Crystal & Symmetry & System & Theory & Remark & Result \\
\hline
TaN & P-6m2 & freestanding (0001) thin film (t = 3.03 nm), thickness 21 atomic layers, two Ta-terminated surfaces, T = 300 K, I ∥ [1-100] & RPBE on rescaled r2SCAN geometries & not checked against measurements; functionals differ widely on its moments & ballistic conductance per unit width at E − EF = -0.2 eV 12.6 G₀/nm; ballistic conductance per unit width at E − EF = -0.1 eV 11.3 G₀/nm; ballistic conductance per unit width at E − EF = +0.1 eV 7.94 G₀/nm; ballistic conductance per unit width at E − EF = +0.2 eV 6.74 G₀/nm \\
NbAs & I41md & free-standing 1.13 nm thick (112) film, 10 atomic layers, unlike faces with the top one Nb-terminated, with 3.2 O atoms/nm² adsorbed in an ordered layer on the top face, 300 K, current along [1-10] & PBEsol on rescaled r2SCAN geometries & not checked against measurements; functionals differ widely on its moments & conductance per unit width in the ballistic limit 1.73 G₀/nm; ballistic conductance per unit area 0.120 ×10¹⁵ S/m²; ballistic conductance per unit area normalised by its bulk value 1.94; σ/σ_bulk in the constant relaxation time approximation with τ = τ_bulk 0.557; ballistic conductance normalized to the clean-film value in the same crystallographic direction 0.487 \\
TiSi2 & Fddd & freestanding (111) thin film (t = 0.87 nm), shortest axis a, longest axis c, slab of 14 atomic planes terminated by Si on both sides, cut 0.28 Å above the next Si plane, top face carrying an ordered Cl layer at 4.4 atoms nm⁻², at 300 K with current in the [10-1] direction & RPBE on rescaled r2SCAN geometries & not checked against measurements & ballistic conductance per unit width at E − EF = -0.2 eV 4.24 G₀/nm; ballistic conductance per unit width at E − EF = -0.1 eV 3.75 G₀/nm; ballistic conductance per unit width at E − EF = +0.1 eV 4.31 G₀/nm; ballistic conductance per unit width at E − EF = +0.2 eV 4.16 G₀/nm \\
AlNb3 & Pm-3n & freestanding (100) thin film (t = 0.2 nm), thickness 1 atomic layer, Al/Nb-terminated on both sides, T = 300 K, transport along the less conducting of the in-plane <100> axes & PBEsol on rescaled r2SCAN geometries & not checked against measurements; functionals differ widely on its moments & conductance per unit width in the ballistic limit 1.66 G₀/nm; ballistic conductance per unit area 0.662 ×10¹⁵ S/m²; ballistic conductance per unit area normalised by its bulk value 0.685; σ/σ_bulk in the constant relaxation time approximation with τ = τ_bulk 0.938; majority-spin fraction of the ballistic conductance 29 % \\
RhSi & Pnma & freestanding (010) thin film (t = 0.93 nm), 6 atomic layers thick, [100] transport direction, T = 300 K & r²SCAN & not checked against measurements & conductance per unit width in the ballistic limit 3.21 G₀/nm; ballistic conductance per unit area 0.268 ×10¹⁵ S/m²; ballistic conductance per unit area normalised by its bulk value 2.30; σ/σ_bulk in the constant relaxation time approximation with τ = τ_bulk 3.86 \\
ZrSi2 & Cmcm & freestanding (010) thin film (t = 2.48 nm), 16 atomic planes, Si termination top and bottom, bulk-truncated d12(Si–Zr) = 2.14 Å, 300 K, I ∥ [001] & PBEsol + non-self-consistent spin-orbit coupling on rescaled r2SCAN geometries & not checked against measurements & ballistic conductance per unit width at E − EF = -0.2 eV 15.5 G₀/nm; ballistic conductance per unit width at E − EF = -0.1 eV 15.2 G₀/nm; ballistic conductance per unit width at E − EF = +0.1 eV 12.5 G₀/nm; ballistic conductance per unit width at E − EF = +0.2 eV 11.9 G₀/nm \\
Al2Pt & Fm-3m & freestanding (100) thin film (t = 0.49 nm), thickness 3 atomic layers, two Al-terminated surfaces, T = 300 K, I ∥ [001] & PBEsol on rescaled r2SCAN geometries & not checked against measurements & ballistic conductance per unit width at E − EF = -0.2 eV 4.85 G₀/nm; ballistic conductance per unit width at E − EF = -0.1 eV 4.87 G₀/nm; ballistic conductance per unit width at E − EF = +0.1 eV 4.70 G₀/nm; ballistic conductance per unit width at E − EF = +0.2 eV 4.81 G₀/nm \\
ZrN & Fm-3m & free-standing 2.98 nm thick (100) film, 13 atomic layers, 300 K, current along [011] & r²SCAN & not checked against measurements & conductance per unit width in the ballistic limit 39.4 G₀/nm; ballistic conductance per unit area 1.03 ×10¹⁵ S/m²; ballistic conductance per unit area normalised by its bulk value 0.909; σ/σ_bulk in the constant relaxation time approximation with τ = τ_bulk 0.831 \\
Ti & P63/mmc & freestanding (10-11) thin film (t = 0.45 nm), 4 atomic layers, both surfaces Ti-terminated and cleaved 0.37 Å above the next layer, T = 300 K, transport along [1-210] & PBEsol on rescaled r2SCAN geometries & not checked against measurements; very sensitive to the Fermi level & ballistic conductance per unit width at E − EF = -0.2 eV 2.07 G₀/nm; ballistic conductance per unit width at E − EF = -0.1 eV 1.20 G₀/nm; ballistic conductance per unit width at E − EF = +0.1 eV 3.04 G₀/nm; ballistic conductance per unit width at E − EF = +0.2 eV 5.77 G₀/nm \\
Os & P63/mmc & freestanding (0001) thin film (t = 1.08 nm), thickness: 5 atomic layers, top-side adsorbate: ordered N at 7.7 atoms/nm², temperature: 300 K, transport direction: [1-100] & PBEsol on rescaled r2SCAN geometries & not checked against measurements & conductance per unit width in the ballistic limit 17.0 G₀/nm; ballistic conductance per unit area 1.22 ×10¹⁵ S/m²; ballistic conductance per unit area normalised by its bulk value 1.08; σ/σ_bulk in the constant relaxation time approximation with τ = τ_bulk 0.732; ballistic conductance normalized to the clean-film value in the same crystallographic direction 0.773 \\
Nb & Im-3m & freestanding (110) thin film (t = 3.99 nm), 17 atomic layers thick, [1-1-1] transport direction, T = 300 K & r²SCAN & not checked against measurements; a lower magnetic state may have been missed & ballistic conductance per unit width at E − EF = -0.2 eV 82.5 G₀/nm; ballistic conductance per unit width at E − EF = -0.1 eV 81.2 G₀/nm; ballistic conductance per unit width at E − EF = +0.1 eV 72.3 G₀/nm; ballistic conductance per unit width at E − EF = +0.2 eV 67.7 G₀/nm \\
NbSi2 & P6222 & freestanding (0001) thin film (t = 2.2 nm), 10 atomic layers thick, [10-10] transport direction, T = 300 K & PBEsol on rescaled r2SCAN geometries & not checked against measurements & ballistic conductance per unit width at E − EF = -0.2 eV 10.2 G₀/nm; ballistic conductance per unit width at E − EF = -0.1 eV 10.6 G₀/nm; ballistic conductance per unit width at E − EF = +0.1 eV 9.60 G₀/nm; ballistic conductance per unit width at E − EF = +0.2 eV 9.33 G₀/nm \\
TaSi2 & P6222 & freestanding (10-10) thin film (t = 0.78 nm), 11 atomic planes thick, silicon outermost on each side, initially 0.66 Å from the silicon plane beneath, conduction along [0001] at 300 K & r²SCAN & not checked against measurements & ballistic conductance per unit width at E − EF = -0.2 eV 5.00 G₀/nm; ballistic conductance per unit width at E − EF = -0.1 eV 3.61 G₀/nm; ballistic conductance per unit width at E − EF = +0.1 eV 3.57 G₀/nm; ballistic conductance per unit width at E − EF = +0.2 eV 3.27 G₀/nm \\